DFT results

r2SCAN+rVV10 gives the reaction Mg-O + H2 → Mg-H + H-O of one molecule with one Mg-O bond in a-MgSiO3 (at one 2.02 Å bond picked for a low product, with the attacked Mg bonded to 5 O, and the leaving O to 1 Si and 2 Mg at angles of 91° and 137° to the bond, in the product) (remark: a learned potential made the glass; other bonds change too) a Bader charge of the attacked Mg of 1.67 e, a Bader charge of the leaving O of -1.53 e, a Bader charge of the molecule's attacking H of -0.75 e and a Bader charge of the transferred H of 0.67 e.